When copper diffusion in the Ru lattice is calculated with RPBE (remark: the same calculation in r2SCAN missed its lab check), the Cu–V pair migration energy (Ru sites) is 1.98 eV.